Computed values

K2NaTiOF5 (I4mm), (100) surface, 5.9 Å film by HSE12s -> calculated E$_g$^dir 6.695 eV
AsAuO$_4$ (I$\bar{4}$) by r2SCAN -> calculated E$_g$^dir 2.587 eV
Mg2Zn3S4Se (I-4m2), (100) surface, 3.9 Å film by HSE12 -> calculated E$_g$^dir 4.188 eV
scheelite-type yttrium vanadate by sX-LDA -> calculated E$_g$^dir 4.497 eV [expt.: YVO4 (I41/amd): band gap 3.7 eV (phosphor host, Eu activated)]
O$_3$PdRa$_2$ (Immm) by HSE06 -> calculated E$_g$^dir 2.029 eV
AsB$_4$P$_3$ (11$\bar{2}$0) surface (P3m1), film thickness 8.1 Å by rSCAN -> calculated E$_g$^dir 1.583 eV
CsBH4 (F-43m), (001) surface, 3.6 Å film by HSE06 -> calculated E$_g$^dir 6.269 eV
C$_3$Ca$_3$Se (11$\bar{2}$0) surface (P$\bar{6}$m2), film thickness 8.1 Å by HSE06 -> calculated E$_g$^dir 1.505 eV
At$_2$Cl$_2$Cs$_2$Pb (1 0 0) surface (I4/mmm), film thickness 8.5 Å by HSEsol -> calculated E$_g$^dir 2.942 eV
C$_2$CsPtRb (11$\bar{2}$0) surface (P3m1), film thickness 5.5 Å by HSE12 -> calculated E$_g$^dir 1.941 eV
ordered Cs$_{0.8}$K$_{0.2}$H, thin (11$\bar{2}$0)-oriented layer, slab thickness of about 9 Å, indexed in the ordered cell, Cs atoms nearest the surface replaced with Li by HSEsol -> calculated E$_g$^dir 3.865 eV
AgLiO$_4$S (1 0 0) surface (I$\bar{4}$), film thickness 10.1 Å by HSE06 -> calculated E$_g$^dir 4.712 eV
AuBa$_2$P (R3m) by HISS+SOC -> calculated E$_g$^dir 1.448 eV
CaHe2ZrF6 (Fm-3m) by HSE06 -> calculated E$_g$^dir 9.305 eV
GeHfO$_8$Sn$_2$ (Cmmm) by optB86b-vdW -> calculated E$_g$^dir 1.942 eV
BaH$_4$Ti (11$\bar{2}$0) surface (R$\bar{3}$m), film thickness 3.4 Å by HSE12s (remark: doubtful) -> calculated E$_g$^dir 0.523 eV
kermesite (antimony oxysulfide) by r2SCAN+D3(BJ) -> calculated E$_g$^dir 1.472 eV
GaIn$_2$P$_2$Sb (0 1 0) surface (Cm), film thickness 8.4 Å by GW (G₀W₀@PBEsol) -> calculated E$_g$^dir 1.908 eV
Na4InBr5 (I4/m) by sX-LDA -> calculated E$_g$^dir 3.008 eV
RbSTl (1 1 0) surface (C2/m), film thickness 16.8 Å by HSE06 -> calculated E$_g$^dir 1.990 eV
ordered Hg$_{0.5}$Zn$_{0.5}$S$_{0.25}$Te$_{0.75}$ (Cm) by HSE12 -> calculated E$_g$^dir 0.908 eV, harmonic mean of the directional hole effective masses 0.219 m_0
MgSO$_4$ (anhydrous magnesium sulfate) (I$\bar{4}$), (1 0 0) facet, film thickness 13.1 Å by HSEsol -> calculated E$_g$^dir 6.658 eV
AgAuK$_2$O$_4$ (Amm2) by HSE06 -> calculated E$_g$^dir 2.867 eV
GeNiZr half-Heusler by PBEsol -> calculated E$_g$^dir 1.002 eV